r²SCAN+rVV10 run on Sr2Sn (space group Pnma) finished: shear modulus = 16 GPa, Young's modulus = 41 GPa
anisotropic Eliashberg theory in r²SCAN run on Sc3ZrN3 (space group I-43m, #217) finished: superconducting temperature by anisotropic Eliashberg theory in r2SCAN, with any correction for spin-orbit coupling = 0.0 K
r²SCAN+rVV10 run on SrCaMgAs2 (space group Cmc21, #36) finished: calculated least direct gap = 1.56 eV
r²SCAN+rVV10 run on In2Te2S (space group Imm2, #44), (141) slab finished: surface energy = 0.47 J/m2
r²SCAN+rVV10 run on CsTmS2 (space group R-3m, #166), (10-11) slab finished: surface energy = 0.61 J/m2
r²SCAN, for the best-conducting or the mean polarisation run on Sc4GeSe3 (space group I4/mmm, #139) (remark: above a zero of ε1 at 1.33 eV that is too damped to count) finished: energy of the lowest plasmon for the best-conducting or the mean polarisation = 18.26 eV
r2SCAN meta-GGA run on MnP-type RhSi finished: shear modulus = 105 GPa, Young's modulus = 270 GPa
r2SCAN meta-GGA run on SrAl2O(BO3)2 (space group R-3c, #167) finished: lattice thermal conductivity along a at 300 K by the Boltzmann equation in r2SCAN = 2.37 W/(m K), lattice thermal conductivity along b at 300 K by the Boltzmann equation in r2SCAN = 2.37 W/(m K), lattice thermal conductivity along c at 300 K by the Boltzmann equation in r2SCAN = 1.79 W/(m K), free path beyond which half of the heat is carried at 300 K by the Boltzmann equation in r2SCAN = 2.6 nm, mean lattice thermal conductivity with one isotope of each element at 300 K by the Boltzmann equation in r2SCAN = 2.19 W/(m K), share of the heat-carrying phonons' scattering that is by four-phonon collisions at 300 K by the Boltzmann equation in r2SCAN = 36.4 %
DFT (PBEsol) run on Ti3SnO8 (space group P2, #3) finished: formation energy = -2.75 eV/atom
r2SCAN meta-GGA run on TbS (space group Pm-3m, #221) (remark: 4f moments left out) finished: magnetic moment = 0.28 μB/atom
r2SCAN meta-GGA run on Li2HgSiO4 (space group I-42m, #121) finished: shear modulus = 43 GPa, Young's modulus = 112 GPa
r2SCAN meta-GGA run on Zn4OSe3 (space group P-43m), (331) surface (remark: may be polar) finished: surface energy = 0.48 J/m2
r²SCAN, from the optical spectrum run on Y4ZrRh5 (space group P4/mmm, #123) finished: plasma energy of the free electrons = 4.10 eV
r²SCAN, for the best-conducting or the mean polarisation run on Nb6SiC3 (space group P21/m, #11) (remark: above a zero of ε1 at 1.11 eV that is too damped to count) finished: energy of the lowest plasmon for the best-conducting or the mean polarisation = 21.43 eV
HSE06 hybrid DFT run on In5As3S3 (space group Pmm2, #25), temperature: 300 finished: lattice thermal conductivity in its best direction at 300 K by the Boltzmann equation in HSE06 = 8.67 W/(m K), mean lattice thermal conductivity with one isotope of each element at 300 K by the Boltzmann equation in HSE06 = 5.93 W/(m K), share of the heat-carrying phonons' scattering that is by four-phonon collisions at 300 K by the Boltzmann equation in HSE06 = 29.5 %, free path beyond which half of the heat is carried at 300 K by the Boltzmann equation in HSE06 = 138.2 nm, lattice thermal conductivity along a at 300 K by the Boltzmann equation in HSE06 = 8.67 W/(m K), lattice thermal conductivity along b at 300 K by the Boltzmann equation in HSE06 = 3.31 W/(m K)
r2SCAN meta-GGA run on Ta4AlC3 MAX phase finished: width of the hyperbolic range of photon energy = 0.00 eV, chroma C* = 5, lightness L* = 81, redness a* = -3, yellowness b* = 4, least plasma energy over polarisations = 3.00 eV
r2SCAN meta-GGA run on Y3Pt (space group Pnma, #62), (031) slab finished: work function = 3.34 eV
r²SCAN+rVV10 run on ordered In0.875Al0.125As (space group F-43m, #216) finished: lowest frequency by r2SCAN with dispersion forces among the optical phonons at the zone's centre and the waves that double the cell = 37 cm⁻¹
HSE06 hybrid DFT run on Ag3Mo3O9(AsO4) (space group R-3m, #166) finished: calculated band gap = 3.71 eV
Boltzmann equation in r²SCAN+rVV10, with Pb's mass set to 118.7 run on In5PbSb3Te (space group P1, #1), temperature: 300, mass of: Pb, mass: 118.7 (remark: without scattering by electrons; metallic, and in good metals electrons carry most of the heat; the lattice part leaves out scattering by electrons, so may be too high) finished: lattice thermal conductivity along b at 300 K by the Boltzmann equation in r2SCAN, with one element's mass changed = 3.65 W/(m K), lattice thermal conductivity along c at 300 K by the Boltzmann equation in r2SCAN, with one element's mass changed = 3.75 W/(m K)
perturbation theory (r²SCAN) run on 2H-InSe (space group P63/mmc, #194) finished: electronic permittivity, as AMSET was given it = 7.1
Boltzmann equation in r²SCAN run on Cu2MgSiTe4 (space group I-42m, #121) finished: share of the lattice thermal conductivity that is tunnelling between modes at 300 K by the Boltzmann equation in r2SCAN = 1.11 %, ratio of the best direction's lattice thermal conductivity to the worst's at 300 K by the Boltzmann equation in r2SCAN = 1.27, lattice thermal conductivity in its worst direction at 300 K by the Boltzmann equation in r2SCAN = 5.23 W/(m K), mean width of the phonons, as a share of their frequency, in r2SCAN at 300 K = 1.2 %, mean lattice thermal conductivity at 300 K by the Boltzmann equation in r2SCAN = 6.15 W/(m K)
Boltzmann equation in r²SCAN run on Al4CO4 (space group Cmc21, #36) finished: share of the lattice thermal conductivity that is tunnelling between modes in r2SCAN at 300 K = 0.55 %, ratio of the best direction's lattice thermal conductivity to the worst's at 300 K by the Boltzmann equation in r2SCAN = 1.61, lattice thermal conductivity in its worst direction at 300 K by the Boltzmann equation in r2SCAN = 37.10 W/(m K), mean width of the phonons, as a share of their frequency, in r2SCAN at 300 K = 0.4 %, mean lattice thermal conductivity at 300 K by the Boltzmann equation in r2SCAN = 47.73 W/(m K)
r2SCAN meta-GGA run on MnAu5 (space group Pmmn, #59), (021) slab finished: work function = 4.78 eV
DFT-LDA run on Hf4CN3 (space group R-3m) finished: reflectance at 58.4 nm by TDDFT = 22.1 %, reflectance at 30.4 nm by TDDFT = 3.5 %, depth of absorption at 58.4 nm by TDDFT = 7.4 nm, depth of absorption at 30.4 nm by TDDFT = 6.4 nm
r2SCAN meta-GGA run on Sc3Mg2Pd3 (space group P63/mcm, #193) finished: formation energy = -0.69 eV/atom
phonons alone in r²SCAN, at 300 K run on monoclinic V6C5 (space group C2/m, #12) finished: mean free path of electrons at 300 K in r2SCAN = 4.9 nm
r²SCAN+rVV10 run on Zr3RhO (space group Cmcm, #63) finished: volume = 16.6 Å³/atom
r2SCAN meta-GGA run on HfOSe (space group P213) finished: lattice thermal conductivity in its best direction at 300 K by the Boltzmann equation in r2SCAN = 7.93 W/(m K)
r²SCANh, of the electrons alone, at long wavelengths run on Rb2Ti6O13 (space group C2/m) finished: birefringence = 0.204, refractive index = 2.130
r2SCAN meta-GGA run on Th3Cd2C (space group Cmmm, #65) finished: density = 10.11 g/cm³, energy above competing phases = 14 meV/atom, cohesive energy = 4.88 eV/atom, states at Fermi level = 0.63 per eV per atom
r2SCAN meta-GGA run on Au2InGaO4 (space group P-3m1), temperature: 600, carriers: holes, doping: 19 finished: share of polar phonons in the pure crystal's scattering of holes at 600 K = 85 %, rate at which polar phonons scatter holes in the pure crystal at 600 K = 147.3 per ps, holes' deformation potential = 4.3 eV, electronic permittivity, as AMSET was given it = 6.5, static permittivity, as AMSET was given it = 10.9